formula & symmetry & case & theory & remark & formation energy per atom [eV atom⁻¹] \\
\hline
cubic double perovskite ScPb2TaO6 & - & - & DFT-LDA & doubtful: it includes the strain energy of another functional's geometry & -2.65 \\
Ag3POTe3 & #8 & - & r²SCAN & - & -0.28 \\
Nb3VAu2 & #12 & - & MS-B86bl & doubtful: it includes the strain energy of another functional's geometry & -0.15 \\
Hf2SnSe4Te2 & #12 & - & r²SCAN-L & doubtful: it includes the strain energy of another functional's geometry & -0.91 \\
Cs2PdF6 & #225 & - & HSE & - & -2.22 \\
Ta5Ni & #123 & - & SCAN & doubtful: it includes the strain energy of another functional's geometry & -0.01 \\
BaCaAu2As2 & #164 & - & SCAN & doubtful: it includes the strain energy of another functional's geometry & -1.10 \\
Pb3CdSe4 & I4/mmm & I4mm order & GGA-PBEsol & - & -0.49 \\
Y2Cu4As5 & #139 & - & r²SCAN & - & -0.67 \\
Cd2Mg2SeTe3 & #156 & - & r²SCAN & - & -0.87 \\
PbGe3Te4 & #6 & - & GGA-PBEsol & - & -0.13 \\
Ba3Zn2Pb2Ge2 & Cm & - & r²SCAN & - & -0.57 \\
TaB12 & #225 & - & PET-OMat-S (machine-learned potential) & - & 0.00 \\
Sr2Cu2CdGe3 & #38 & - & GGA-PBEsol & - & -0.36 \\
Rh3Ni5 & #119 & - & MACE-MPA-0 (machine-learned potential) & - & 0.03 \\
EuCd2 & #74 & - & GGA-PBEsol & - & -0.37 \\
Sc5Ag4Zn & #123 & - & r²SCAN & - & -0.31 \\
VHg & #11 & - & vdW-DF-cx & doubtful: it includes the strain energy of another functional's geometry & 0.11 \\
La5Ag4Si & #123 & - & AM05 & doubtful: it includes the strain energy of another functional's geometry & -0.22 \\
In4BSb2As3 & R3m & - & HSE & doubtful: it includes the strain energy of another functional's geometry & 0.07 \\
BaYFe2O5 & P4/mmm & - & LAK & not the ground state; doubtful: it includes the strain energy of another functional's geometry & -2.62 \\
TiNbMn4 & #216 & - & MACE-MPA-0 (machine-learned potential) & - & -0.27 \\
Bi3InSe6 & #166 & R-3m atomic arrangement with 0% mixed pairs & r²SCAN+D3(BJ) & - & -0.49 \\
Ti3S5Te & P31m & - & r²SCAN+D3(BJ) & - & -1.44 \\
Li2InICl2 & #121 & - & AM05 & doubtful: it includes the strain energy of another functional's geometry & -1.26 \\
La2GdAg & #139 & - & PET-OMat-S (machine-learned potential) & - & -0.14 \\
RuPt6Ni & P4/mmm & - & GGA-PBEsol & - & -0.01 \\
MgCdRh8Zn4Si2 & #139 & - & HSE & - & -0.74 \\
Li2BeSi & #216 & - & r²SCAN & - & -0.19 \\
Hf3NbRu3Co & #38 & - & GGA-PBEsol & - & -0.54 \\
IrPt & #166 & - & HSE & doubtful: it includes the strain energy of another functional's geometry & 0.09 \\
Ru2CuNiAl4 & #99 & - & DFT-LDA & - & -0.59 \\